CrB-type CaSi [Cmcm], -3% uniaxial strain along [100], other dimensions held / HSE / lowest zone-centre optic mode frequency (negative when imaginary): 156.0 cm^-1
cubic Cu$_{7}$Ag [Fm$\bar{3}$m] / HSE / average DOS within approximately ±0.2 eV of the Fermi level: 0.245 states/eV per atom
tetragonal PtTiZr$_{2}$ [P4/mmm] / r²SCAN / atomic volume: 19.2 Å^3/atom
Zn3SO2 [Pm] / HSE / formation energy from the elements: -1.24 eV atom⁻¹
trigonal BiTeF [P3m1], uniaxial strain ε = +0.8% along [11$\bar{2}$0] / rVV10 (remark: without LO-TO splitting) / maximum zone-center phonon frequency (no LO-TO splitting): 165 cm^-1
hexagonal GaP, (11$\bar{2}$0) plane strained biaxially by -1.5% / rMS-RPBEl (remark: doubtful: the cell may not be fully relaxed) / energy relative to the unstrained structure: 5.357 meV atom⁻¹ / half-trace of the in-plane stress tensor (compression negative): -2.235 GPa
hexagonal ZnZr$_{5}$ [P$\bar{6}$2m] / HISS / lowest zone-centre optic mode frequency (negative when imaginary): 59.59 cm^-1
rhombohedral NiO [R$\bar{3}$m], uniaxial strain ε = -2% along [1$\bar{1}$00] / r²SCAN / magnetization M: 0.00 Bohr magnetons per atom
CaRhN [P42/mmc] / r²SCAN / unit-cell edge length a: 3.738 angstrom / unit-cell edge length c: 6.920 angstrom / theoretical density: 5.393 g cm⁻³ / average nearest-neighbor distance: 2.095 angstrom / Ca–neighbour distance averaged over the 4 closest atoms: 2.547 angstrom
tetragonal ordered Mg$_{0.5}$Zn$_{0.5}$Zr$_{2}$ [P4/mmm] / r2SCAN+SOC / average DOS within approximately ±0.2 eV of the Fermi level: 0.899 states/eV per atom
monoclinic YLa$_{2}$O$_{3}$ [C2/m] / HSE12 / atomic volume: 15.8 Å^3/atom
orthorhombic NiSr$_{2}$O$_{3}$ [Immm] / HSE / magnetization M: 0.00 Bohr magnetons per atom
trigonal Mo$_{2}$W$_{3}$Nb$_{4}$ [P$\bar{3}$m1] / PET-OMAD-S (machine-learned potential) / formation energy from the elements: -0.08 eV atom⁻¹
orthorhombic AgScSrS$_{3}$ [Cmcm] / r²SCAN / theoretical density: 4.335 g cm⁻³ / average nearest-neighbor distance: 2.573 angstrom / unit-cell edge length a: 3.935 angstrom / lattice parameter b: 13.13 angstrom / unit-cell edge length c: 9.983 angstrom / mean radius of the first coordination shell around the sulfur site: 2.658 angstrom
Sr2CdSn3 [Cm] / rev-vdW-DF2 / atomic volume: 31.3 Å^3/atom
NbNiPt [C2/c], +4.5% biaxial strain in the (001) plane, other dimensions held / AM05 / calculated electronic band gap: 0.00 eV
monoclinic AlIn$_{2}$Sc$_{3}$N$_{6}$ [P2/m] / PET-OMAD-S (machine-learned potential) / formation energy from the elements: -1.12 eV atom⁻¹
rhombohedral PtTe [R$\bar{3}$m], uniaxial strain ε = -1.2% along [1$\bar{1}$00] / rev-vdW-DF2 / average DOS within approximately ±0.2 eV of the Fermi level: 0.514 states/eV per atom / ⟨v$_{F}$⟩: 7.210 10⁵ m/s / energy relative to the unstrained structure: 0.791 meV atom⁻¹ / uniaxial stress (+ tensile, − compressive): -0.982 GPa
tetragonal ordered BeSe$_{0.5}$Te$_{0.5}$ [I$\bar{4}$2d], (100) plane strained biaxially by +0.75% / GGA-PBEsol / static dielectric constant: 8.4
tetragonal PtNb$_{2}$ [I4/mcm] / r2SCAN+rVV10 / average DOS within approximately ±0.2 eV of the Fermi level: 0.854 states/eV per atom
tetragonal KP$_{3}$ [I4/mcm], lattice parameters set to RbP$_{3}$ values / r²SCAN / lowest zone-centre optic mode frequency (negative when imaginary): 35.02 cm^-1 / average high-frequency dielectric constant: 4.538 / polarization-averaged long-wavelength refractive index: 2.130
orthorhombic AgPd$_{2}$Ca$_{2}$ [Immm] / optB88-vdW / calculated electronic band gap: 0.00 eV
tetragonal La$_{2}$SrSe$_{2}$F$_{4}$ [I4/mmm] / GGA-PBEsol (remark: without LO-TO splitting) / maximum zone-center phonon frequency (no LO-TO splitting): 368 cm^-1
cubic AuNa$_{3}$O [Pm$\bar{3}$m] / WC / hole effective mass (harmonic mean over directions): 0.578 mₑ
tetragonal IrLaScSr$_{2}$ [P4/mmm] / BLYP (remark: without LO-TO splitting) / maximum zone-center phonon frequency (no LO-TO splitting): 168 cm^-1
trigonal TaTi$_{2}$S$_{5}$Se [P3m1], at p = 3 GPa / HSE06+D3(BJ) / atomic volume: 17.3 Å^3/atom
orthorhombic Mo$_{3}$Ge$_{2}$Si$_{4}$ [C222], lattice parameters set to Ta$_{3}$Ge$_{2}$Si$_{4}$ values / r²SCAN / average nearest-neighbor distance: 2.580 angstrom / average Mo-site bond length (10 nearest neighbors): 2.725 angstrom
tetragonal CuAu$_{2}$Ti [P4/mmm] / PET-OMat-S (machine-learned potential) / atomic volume: 16.1 Å^3/atom
tetragonal In$_{2}$ZnAl$_{3}$ [P4/mmm] / LDA / atomic volume: 18.6 Å^3/atom
Nb3Ta2Mo2 [R-3m], on the lattice of Nb3W2Mo2 / SG4 / average DOS within approximately ±0.2 eV of the Fermi level: 0.872 states/eV per atom
trigonal Hf$_{3}$C$_{2}$F [P$\bar{3}$m1] / LDA / calculated electronic band gap: 0.00 eV
rhombohedral ordered In$_{0.8}$Ga$_{0.2}$P$_{0.4}$As$_{0.6}$ [R3m] / LDA (remark: doubtful: it includes the strain energy of another functional's geometry) / formation energy from the elements: -0.22 eV atom⁻¹